Computed values

At the r2SCAN+rVV10 level, SiH2(NHtBu)2 adsorbed on Si(100)-(2×1), with one H on each dimer atom (coverage 0.42 per nm², intact) (remark: not checked against measurements) shows an E$_{ad}$ (negative values indicate attraction to the surface) of -0.50 eV. According to r2SCAN on r2SCAN+rVV10 geometries, a surface Ru atom (bonded to 9 Ru, and to O of the adsorbate; level with the adsorbate-free surface's top heavy atom) beside reacted MeCHO (split into C2H3O (on Ru) and H (on Ru)) on uncovered (0001) face of ruthenium (coverage 0.99 per nm²) (remark: other products may be lower) has a Bader atomic charge q(Ru) in the electronic ground state of 0.18 e and a Bader atomic charge q(Ru) in the core-hole final state, hole charge counted of -0.11 e. According to r2SCAN+rVV10, a free-standing HfO$_2$ slab (parent phase: polar orthorhombic Pca21, orientation: (110), cation layers: 12) (polar axis c, bare) (remark: not checked against measurements; the k-mesh can miss a band edge) has a mean ionization potential (IP) of the top and bottom surfaces of 5.85 eV, an electron affinity averaged over both surfaces of 1.60 eV and a calculated bandgap (counting any surface states) of 4.25 eV. According to r²SCAN, the N–N complex ($\mathrm{N_{O}}$–$\mathrm{N_{O}}$) in rutile GeO$_2$ (P4$_2$/mnm) (charge +2) has a net atomic charge from Bader analysis for one O atom 3.6 Å from the center of the defect of -1.28 e, a net atomic charge from Bader analysis for one O atom 3.7 Å from the center of the defect of -1.27 e and a net atomic charge from Bader analysis for one O atom 4.5 Å from the center of the defect of -1.31 e. According to HSE06 on r2SCAN geometries, an O atom (bonded to 3 In and 1 Zn; 3.07 Å from the defect) (the highest in coupling of 3 such) at interstitial H (charge -1; as a hydroxyl; nearest metals Zn at 2.3 Å, Zn at 2.5 Å, In at 2.6 Å, In at 2.6 Å and In at 2.9 Å) in amorphous In-Ga-Zn-O (In:Ga:Zn = 3:1:2) (remark: such values missed their lab check; a learned potential made the glass; it may ionize in a larger cell; metals trap two of the electrons, and in HSE06 such forms are almost never as stable as charge +1) has an electric quadrupole coupling constant C_Q of the O-17 nucleus of 4.35 MHz. According to HSE06, missing O atom with 2 H atoms added, near the boundary of amorphous HfO$_2$ on amorphous InGa$_3$Zn$_2$O$_8$ (0.1 Å into the amorphous HfO2 from interface 2) (remark: one site in one model; a metastable level; the passivant doesn't stay bonded at the defect; includes a wider rearrangement of the stack; this method missed its lab check) has a trap energy E$_T$ − E$_V$ for the +3/+2 transition, with respect to the a-InGa$_3$Zn$_2$O$_8$ valence band of 1.64 eV. At the r2SCAN+rVV10 level, one K atom on free-standing monolayer 1T-PtSe2 with one Se vacancy in the upper face (remark: this method missed its lab check) shows a binding strength at the deepest site, measured from the isolated atom (positive if bound) of 3.00 eV, a most favourable site energy per K atom relative to bulk K of -2.08 eV and an energy at the most stable site relative to an adatom on the pristine sheet of -0.97 eV. According to scalar-relativistic MP2, a pair of neutral Si and Xe atoms in vacuum (lowest electronic state found, relative to the separate atoms) (remark: not checked against measurements) has an interaction energy ΔE$_{int}$ at 1.6 Å of 17.61 eV, an interaction energy ΔE$_{int}$ at 1.8 Å of 8.313 eV, an interaction energy ΔE$_{int}$ at 2 Å of 3.850 eV, an interaction energy ΔE$_{int}$ at 2.2 Å of 1.724 eV, an interaction energy ΔE$_{int}$ at 2.4 Å of 0.713 eV and an interaction energy ΔE$_{int}$ at 2.6 Å of 0.237 eV. At the PBE0-D3(BJ) level, the gas-phase reaction Pt(PF3)4 → Pt(PF3)3 + PF3 (remark: not checked against measurements) shows a bond strength as the dissociation enthalpy at T = 298 K of 123.2 kJ mol⁻¹ and an entropy change of the reaction at 298 K and 1 bar of 217 J/(mol K). At the RPBE on r2SCAN geometries level, dissolved Cu in TaC (Fm-3m) (rich limits set by the pure elements or spontaneous vacancies, ignoring other compounds) (remark: not checked against measurements) shows an activation energy for interstitial diffusion at equilibrium under Ta-rich conditions, referenced to the most stable site of 5.87 eV and an activation energy for interstitial diffusion at equilibrium under C-rich conditions, referenced to the most stable site of 6.10 eV. At the HSE06 level, a Sc atom occupying a Si lattice site ($\mathrm{Sc_{Si}}$) in quartz (SiO$_2$) (P3$_2$21) (charge +1, spin 1, about C1 symmetry, nucleus: O with 1 Si at 1.67 Å and 1 Sc at 2.18 Å, 2.9 Å from the atom with the most spin) (remark: a lower, rearranged state exists) shows a ¹⁷O principal hyperfine coupling constant (smallest in magnitude) of 38.8 MHz, an intermediate-magnitude principal value of the ¹⁷O hyperfine tensor of 39.4 MHz, a largest-magnitude principal value of the ¹⁷O hyperfine tensor of -152 MHz and a core contribution to the ¹⁷O Fermi contact term of 53.5 MHz. At the r2SCAN+rVV10 level, the reaction HBr(g) → HBr(surface, split or whole) on restructured bare (010) surface of β-Ga$_2$O$_3$ following adsorption of 2.9 molecules of HBr per square nanometer (1.37 nm² cell) (remark: not checked against measurements) shows a mean reaction energy between zero coverage and this coverage of -2.58 eV and an average reaction energy from 0.7 per nm² to this coverage of -2.58 eV. At the ωB97M-V//ωB97X-D3(BJ) level, gaseous SiH3OO (name: silylperoxyl radical) shows an O 2p component of the MO hosting the attached electron after anion rearrangement of 96 % and a spatial extent (rms radius) of the excess-electron orbital in the anion at its rearranged geometry of 1.2 Å. According to r2SCAN ΔSCF on r2SCAN+rVV10 geometries, an Al atom (bonded to 3 C, and to O of the surface) of intact adsorbed AlEt3 on a-InGaZnO$_4$ with OH coverage of 6.9 nm⁻² (coverage 0.86 per nm²) (remark: its lab check passed, but had no case like this; one small patch, and a learned potential made the glass; the surface is metastable, as it has a lower form; its calibration, in a metal, may not carry over; at best metastable, as a reacted form is lower) has an Al 2p3/2 binding energy (referenced to the vacuum level of the adsorbate-free surface, calibrated to one measured line) of 76.76 eV. At the r²SCAN level, Ni solute at the Σ9 (114)[1-10] STGB in bcc Mo (substituting for Mo, 4.75 solute atoms per nm²) shows a nearest-neighbour Ni–Mo spacing (minimum) of 2.42 Å, a Q$_{Bader}$ of solute Ni of -0.73 e and a solute-induced expansion normal to the boundary (relative to the clean boundary) of -0.32 Å. At the ωB97M-V//ωB97X-D3(BJ) level, gaseous CdI (name: cadmium monoiodide) (remark: not checked against measurements) shows an ionization energy without geometry relaxation of 8.05 eV, an adiabatic ionization energy of 8.04 eV and an adiabatic electron affinity EA_ad of 2.40 eV. At the ωB97X-D3(BJ) level, the reaction of SnCl$_2$ with CH$_3$OH to form Sn(CH$_3$O)Cl and HCl in the gas phase shows an entropy change of the reaction at 298 K and 1 bar of -14.6 J/(mol K) and a ΔZPE_rxn of -10.3 kJ mol⁻¹. At the optB88-vdW//r2SCAN+rVV10 level, the reaction O-H* + MoO2Cl2 → O-MoO2Cl* + HCl at a full inhibitor layer of benzotriazole (bound by benzotriazole + OH* → C6H4N3* + H2O; 3.6 per nm²) on amorphous Al$_2$O$_3$ with 7.2×10¹⁴ OH/cm² (1.11 nm² cell) (remark: not checked against measurements; one patch of a glass that a learned potential made; the slab has a lower form) shows a ΔE$_{TS}$ (vs. separated reactants) of 0.91 eV, an E$_a$ from the adsorbed state of 1.51 eV, an E(adsorbed products) − E(separated reactants) of 0.38 eV and an energy of the separated products relative to the separated reactants of 0.93 eV. At the r2SCAN+rVV10//rev-vdW-DF2 level, the elementary step H$_2$* → 2H* on the Ir(211) surface (remark: the same calculation in rev-vdW-DF2 missed its lab check; it probably has a faster way to split; the saddle is mainly another motion than the bond's breaking) shows an activation energy (E$_a$) relative to the adsorbed reactant state of 0.04 eV and a TS energy vs. gas-phase reactant of -0.03 eV. At the r2SCAN+rVV10 on rescaled rev-vdW-DF2 geometries level, Co/Si-terminated CoSi(100) with one Si atom in the outermost plane replaced by In (remark: the same calculation in rev-vdW-DF2 missed its lab check on pure metals; the slab may have a lower magnetic state) shows an E$_{seg}$ (vs. equivalent site 4.4 Å deep, negative when this site is preferred) of -2.02 eV. According to ωB97M-V//ωB97X-D3(BJ), the gas-phase reaction BCl3 + (CH3)2NNH2 → BCl2NHN(CH3)2 + HCl has a heat of reaction ΔH at 298 K of -58.3 kJ mol⁻¹, a reaction free energy ΔG at 100 °C and 1 bar of -50.0 kJ mol⁻¹, a reaction free energy ΔG at 200 °C and 1 bar of -47.3 kJ mol⁻¹, a reaction free energy ΔG at 300 °C and 1 bar of -44.6 kJ mol⁻¹ and a reaction free energy ΔG at 400 °C and 1 bar of -41.9 kJ mol⁻¹. According to r2SCAN-D4//ωB97X-D3(BJ), gaseous CF3 (name: trifluoromethyl radical) (remark: not checked against measurements) has an ionization energy without geometry relaxation of 11.08 eV, an EA_vert of 0.23 eV and a vertical detachment energy (VDE) of the anion of 2.66 eV. At the DD-RSH-CAM level, an interstitial Cl atom ($\mathrm{Cl_{i}}$) in MgAl$_2$O$_4$ spinel (remark: a lower state may be missing; not converged with the cell's size; the guest may have taken a host atom's site; this method missed its lab check on levels) shows a free-to-bound emission linewidth at 300 K (hole capture in charge state -1) of 0.95 eV. At the r²SCAN level, Si on the Co site at the Σ11 (113)[1-10] symmetric tilt grain boundary in fluorite CoSi$_2$ (substituting for Co 3.6 Å from the boundary plane, one antisite atom per 0.94 nm²) (remark: not checked against measurements) shows a segregation energy E$_{seg}$ (zero: solute substituting in bulk CoSi$_2$, negative: bound) of 0.14 eV.